crystal & case & method & remark & result \\
\hline
ligand exchange [SbCl(OH)₅]⁻ + H⁺ + Cl⁻ → [SbCl₂(OH)₄]⁻ + H₂O in water & - & r2SCAN-D4/SMD//B3LYP-D4 with 12 explicit outer waters & not checked against measurements, and ωB97M-V/SMD's mean absolute error on binding constants is 1.8 log units & log10 of the equilibrium constant at 25 °C -1.7 \\
the aqueous equilibrium [WO2(OH)2(H2O)2] + C6H8O7 ⇌ [WO(C6H6O7)(OH)2] + 3 H2O & ligand, in any protonation state: citrate & r2SCAN-D4/SMD//B3LYP-D4 with no outer waters & not checked against measurements, and ωB97M-V/SMD's mean absolute error on binding constants is 8.1 log units & log10 of the equilibrium constant at 25 °C 8.1 \\
the aqueous equilibrium [MoO3(O2)]²⁻ + H2O2 ⇌ [MoO2(O2)2]²⁻ + H2O & ligand, in any protonation state: peroxide & PBE0-D3(BJ)/SMD//B3LYP-D4 with no outer waters & not checked against measurements, and ωB97M-V/SMD's mean absolute error on binding constants is 8.1 log units & log10 of the equilibrium constant at 25 °C 4.3 \\
aqueous conversion of [Ti(OH)₄(H₂O)₂] and C₁₀H₁₆N₂O₈ into [Ti(C₁₀H₁₂N₂O₈)(H₂O)] with elimination of 5 H₂O & ligand, in any protonation state: ethylenediaminetetraacetate & r2SCAN-D4/SMD//B3LYP-D4 with 12 explicit outer waters & not checked against measurements, and ωB97M-V/SMD's mean absolute error on binding constants is 1.8 log units & log10 of the equilibrium constant at 25 °C 18.7 \\
reaction of [Sn(OH)₆]²⁻ with C₂H₂O₄ in water to give [Sn(C₂O₄)(OH)₄]²⁻ plus 2 H₂O & ligand, in any protonation state: oxalate & LC-ωPBE-D3(BJ)/SMD//B3LYP-D4 with no outer waters & not checked against measurements, and ωB97M-V/SMD's mean absolute error on binding constants is 8.1 log units & log10 of the equilibrium constant at 25 °C 24.4 \\
1:1 reaction of aqueous [TiO(OH)₄]²⁻ with dissolved H₄SiO₄ yielding [Ti(H₃SiO₄)(OH)₅]²⁻ & ligand, in any protonation state: silicate & DLPNO-CCSD(T)/CBS//B3LYP-D4 plus ωB97M-V/SMD solvation with no outer waters & not checked against measurements, and ωB97M-V/SMD's mean absolute error on binding constants is 8.1 log units & log10 of the equilibrium constant at 25 °C 0.6 \\
ligand-exchange equilibrium [Si(OH)₄] + H₄SiO₄ ⇌ [Si(H₃SiO₄)(OH)₃] + H₂O in water & ligand, in any protonation state: silicate & ωB97M-V/SMD//B3LYP-D4 with 12 explicit outer waters plus a DLPNO-CCSD(T) correction found without them & not checked against measurements, and ωB97M-V/SMD's mean absolute error on binding constants is 1.8 log units; a structure keeps a stray imaginary mode & log10 of the equilibrium constant at 25 °C 1.4 \\
the aqueous equilibrium [SbF4(OH)2]⁻ + HF ⇌ [SbF5(OH)]⁻ + H2O & - & LC-ωPBE-D3(BJ)/SMD//B3LYP-D4 with no outer waters & not checked against measurements, and ωB97M-V/SMD's mean absolute error on binding constants is 8.1 log units & log10 of the equilibrium constant at 25 °C 4.9 \\
ligand-exchange equilibrium [As(OH)₃] + H₄SiO₄ ⇌ [As(H₃SiO₄)(OH)₂] + H₂O in water & ligand, in any protonation state: silicate & ωB97M-V/SMD//B3LYP-D4 with no outer waters & not checked against measurements, and ωB97M-V/SMD's mean absolute error on binding constants is 8.1 log units & log10 of the equilibrium constant at 25 °C -0.9; standard Gibbs energy of reaction at 25 °C 4.9 kJ/mol \\
aqueous conversion of [Ti(OH)₄(H₂O)₂] and C₄H₆O₄ into [Ti(C₄H₅O₄)(OH)₃(H₂O)] with elimination of 2 H₂O & ligand, in any protonation state: succinate & ωB97M-V/SMD//B3LYP-D4 with no outer waters & not checked against measurements, and ωB97M-V/SMD's mean absolute error on binding constants is 8.1 log units & log10 of the equilibrium constant at 25 °C 5.8; standard Gibbs energy of reaction at 25 °C -33.3 kJ/mol \\
the aqueous equilibrium [As(OH)3] + C2H5NO2 ⇌ [As(C2H4NO2)(OH)2] + H2O & ligand, in any protonation state: glycinate & ωB97M-V/SMD//B3LYP-D4 with no outer waters & not checked against measurements, and ωB97M-V/SMD's mean absolute error on binding constants is 8.1 log units & log10 of the equilibrium constant at 25 °C -6.5; standard Gibbs energy of reaction at 25 °C 36.9 kJ/mol \\
reaction of [TaO(OH)₃(H₂O)₂] with C₂F₃O₂⁻ and H⁺ in water to give [Ta(C₂F₃O₂)(OH)₄(H₂O)] and H₂O & ligand, in any protonation state: trifluoroacetate & ωB97M-V/SMD//B3LYP-D4 with 12 explicit outer waters & not checked against measurements, and ωB97M-V/SMD's mean absolute error on binding constants is 1.8 log units & log10 of the equilibrium constant at 25 °C 4.0; standard Gibbs energy of reaction at 25 °C -22.6 kJ/mol \\
ligand-exchange equilibrium [Ta(O₂)(OH)₃(H₂O)₂] + H₂O₂ ⇌ [Ta(O₂)₂(OH)(H₂O)₃] + H₂O in water & ligand, in any protonation state: peroxide & PBE0-D3(BJ)/SMD//B3LYP-D4 with no outer waters & not checked against measurements, and ωB97M-V/SMD's mean absolute error on binding constants is 8.1 log units & log10 of the equilibrium constant at 25 °C -0.9 \\
the aqueous equilibrium [GeF2(OH)3]⁻ + HF ⇌ [GeF3(OH)2]⁻ + H2O & - & ωB97M-V/SMD//B3LYP-D4 with no outer waters & not checked against measurements, and ωB97M-V/SMD's mean absolute error on binding constants is 8.1 log units & log10 of the equilibrium constant at 25 °C 5.6; standard Gibbs energy of reaction at 25 °C -31.9 kJ/mol \\
exchange reaction HF + [SbF(OH)₅]⁻ ⇌ H₂O + [SbF₂(OH)₄]⁻ in aq. solution & - & ωB97M-V/SMD//B3LYP-D4 with 12 explicit outer waters & not checked against measurements, and ωB97M-V/SMD's mean absolute error on binding constants is 1.8 log units & log10 of the equilibrium constant at 25 °C 4.9; standard Gibbs energy of reaction at 25 °C -27.8 kJ/mol \\
ligand exchange [AsCl₂(OH)] + Cl⁻ + H⁺ ⇌ [AsCl₃] + H₂O in water & - & LC-ωPBE-D3(BJ)/SMD//B3LYP-D4 with no outer waters and a literature proton hydration energy & not checked against measurements, and ωB97M-V/SMD's mean absolute error on binding constants is 8.1 log units & log10 of the equilibrium constant at 25 °C 2.3 \\
ligand-exchange equilibrium [B(OH)₃] + H₂O₂ ⇌ [B(HO₂)(OH)₂] + H₂O in water & ligand, in any protonation state: peroxide & r2SCAN-D4/SMD//B3LYP-D4 with 12 explicit outer waters & not checked against measurements, and ωB97M-V/SMD's mean absolute error on binding constants is 1.8 log units & log10 of the equilibrium constant at 25 °C 0.5 \\
ligand exchange [Ti(OH)₄(H₂O)₂] + Br⁻ + H⁺ ⇌ [TiBr(OH)₃(H₂O)₂] + H₂O in water & - & r2SCAN-D4/SMD//B3LYP-D4 with no outer waters and a literature proton hydration energy & not checked against measurements, and ωB97M-V/SMD's mean absolute error on binding constants is 8.1 log units & log10 of the equilibrium constant at 25 °C 7.4 \\
aqueous complexation of [BF(OH)₂] by HF to produce [BF₂(OH)(H₂O)] & - & PBE0-D3(BJ)/SMD//B3LYP-D4 with no outer waters & not checked against measurements, and ωB97M-V/SMD's mean absolute error on binding constants is 8.1 log units & log10 of the equilibrium constant at 25 °C 1.9 \\
ligand exchange [AsCl(OH)₂] + Cl⁻ + H⁺ ⇌ [AsCl₂(OH)] + H₂O in water & - & ωB97M-V/SMD//B3LYP-D4 with no outer waters and a literature proton hydration energy & not checked against measurements, and ωB97M-V/SMD's mean absolute error on binding constants is 8.1 log units & log10 of the equilibrium constant at 25 °C 0.9; standard Gibbs energy of reaction at 25 °C -5.0 kJ/mol \\
aqueous equilibrium [ZrF2(OH)2(H2O)2] + HF + H2O ⇌ [ZrF3(OH)(H2O)4] & - & LC-ωPBE-D3(BJ)/SMD//B3LYP-D4 with no outer waters & not checked against measurements, and ωB97M-V/SMD's mean absolute error on binding constants is 8.1 log units & log10 of the equilibrium constant at 25 °C 3.0 \\
aqueous equilibrium [MoO3(OH)]⁻ + H3PO4 + H2O ⇌ [MoO2(HPO4)(OH)(H2O)2]⁻ & ligand, in any protonation state: phosphate & ωB97M-V/SMD//B3LYP-D4 with no outer waters & not checked against measurements, and ωB97M-V/SMD's mean absolute error on binding constants is 8.1 log units & log10 of the equilibrium constant at 25 °C 0.7; standard Gibbs energy of reaction at 25 °C -4.0 kJ/mol \\
aqueous conversion of [WO(O₂)(OH)₂(H₂O)₂] and H₂O₂ into [WO(O₂)₂(H₂O)₂] with elimination of 2 H₂O & ligand, in any protonation state: peroxide & DLPNO-CCSD(T)/CBS//B3LYP-D4 plus ωB97M-V/SMD solvation with no outer waters & not checked against measurements, and ωB97M-V/SMD's mean absolute error on binding constants is 8.1 log units & log10 of the equilibrium constant at 25 °C 4.8 \\
the aqueous equilibrium [WO(C6H4O2)(OH)2(H2O)] + C6H6O2 ⇌ [WO(C6H4O2)(C6H5O2)(OH)] + 2 H2O & ligand, in any protonation state: catecholate & LC-ωPBE-D3(BJ)/SMD//B3LYP-D4 with no outer waters & not checked against measurements, and ωB97M-V/SMD's mean absolute error on binding constants is 8.1 log units & log10 of the equilibrium constant at 25 °C 0.8 \\
the aqueous equilibrium [TaF(OH)5]⁻ + HF ⇌ [TaF2(OH)4]⁻ + H2O & - & r2SCAN-D4/SMD//B3LYP-D4 with no outer waters & not checked against measurements, and ωB97M-V/SMD's mean absolute error on binding constants is 8.1 log units & log10 of the equilibrium constant at 25 °C 10.7 \\
aqueous equilibrium [Zr(OH)4(H2O)2] + H2NSO3⁻ + H⁺ ⇌ [Zr(H2NSO3)(OH)3(H2O)3] & ligand, in any protonation state: sulfamate & ωB97M-V/SMD//B3LYP-D4 with 12 explicit outer waters & not checked against measurements, and ωB97M-V/SMD's mean absolute error on binding constants is 1.8 log units & log10 of the equilibrium constant at 25 °C 6.4; standard Gibbs energy of reaction at 25 °C -36.5 kJ/mol \\
ligand-exchange equilibrium [MoO₂(OH)₂(H₂O)] + C₄H₆O₆ ⇌ [MoO₂(C₄H₅O₆)(OH)(H₂O)] + H₂O in water & ligand, in any protonation state: L-tartrate & PBE0-D3(BJ)/SMD//B3LYP-D4 with 12 explicit outer waters & not checked against measurements, and ωB97M-V/SMD's mean absolute error on binding constants is 1.8 log units & log10 of the equilibrium constant at 25 °C 6.3 \\
exchange reaction HF + [SbF₂(OH)₄]⁻ ⇌ H₂O + [SbF₃(OH)₃]⁻ in aq. solution & - & ωB97M-V/SMD//B3LYP-D4 with 12 explicit outer waters & not checked against measurements, and ωB97M-V/SMD's mean absolute error on binding constants is 1.8 log units & log10 of the equilibrium constant at 25 °C 3.5; standard Gibbs energy of reaction at 25 °C -19.9 kJ/mol \\
exchange reaction H₂O₂ + [VO(O₂)(OH)₂]⁻ ⇌ H₂O + [VO(O₂)₂(H₂O)]⁻ in aq. solution & ligand, in any protonation state: peroxide & PBE0-D3(BJ)/SMD//B3LYP-D4 with no outer waters & not checked against measurements, and ωB97M-V/SMD's mean absolute error on binding constants is 8.1 log units & log10 of the equilibrium constant at 25 °C 4.5 \\
ligand-exchange equilibrium [Si(C₃H₃O₄)(OH)₃(H₂O)] + C₃H₄O₄ ⇌ [Si(C₃H₂O₄)(C₃H₃O₄)(OH)(H₂O)₂] + H₂O in water & ligand, in any protonation state: malonate & ωB97M-V/SMD//B3LYP-D4 with 12 explicit outer waters & not checked against measurements, and ωB97M-V/SMD's mean absolute error on binding constants is 1.8 log units & log10 of the equilibrium constant at 25 °C -1.5; standard Gibbs energy of reaction at 25 °C 8.8 kJ/mol \\
aqueous equilibrium [Zr(OH)2(H2O)6]²⁺ + NO3⁻ + H⁺ ⇌ [Zr(NO3)(OH)(H2O)5]²⁺ + 2 H2O & ligand, in any protonation state: nitrate & ωB97M-V/SMD//B3LYP-D4 with 12 explicit outer waters plus a DLPNO-CCSD(T) correction found without them & not checked against measurements, and ωB97M-V/SMD's mean absolute error on binding constants is 1.8 log units & log10 of the equilibrium constant at 25 °C 3.9 \\
reaction [SiO₂(OH)₂]²⁻ + HF ⇌ [SiO₂F(OH)]²⁻ + H₂O in aqueous solution & - & PBE0-D3(BJ)/SMD//B3LYP-D4 with 12 explicit outer waters & not checked against measurements, and ωB97M-V/SMD's mean absolute error on binding constants is 1.8 log units & log10 of the equilibrium constant at 25 °C 4.6 \\